Simulation summary

Q: What does r2SCAN meta-GGA give for TiO2 in I4_1/amd (anatase-type lattice, tensile strain along [001] under uniaxial stress, other stresses relaxed)?
A: The smallest Christoffel matrix eigenvalue ρv² over all directions at 12.5% tensile strain is 8.8 GPa and the smallest Christoffel matrix eigenvalue ρv² over all directions at 15% tensile strain is 0.1 GPa.

Task: estimate the r2SCAN meta-GGA result for Al3Ta in I4/mmm (D0_22, (001)[010] shear superposed on 8 GPa hydrostatic pressure, other stresses relaxed, stress and strain counted from the hydrostatically loaded cell) (remark: past the first instability in r2SCAN).
Answer: lowest Christoffel eigenvalue ρv² over all propagation directions at 24.5% shear strain 12.2 GPa

Q: What does r2SCAN meta-GGA give for CoAl in Pm-3m (in tension along [100], other stresses relaxed) (remark: run without spin, though a magnetic state lies lower at the highest stress)?
A: The smallest Christoffel matrix eigenvalue ρv² over all directions at 22.5% tensile strain is 29.0 GPa and the smallest Christoffel matrix eigenvalue ρv² over all directions at 25% tensile strain is 36.2 GPa.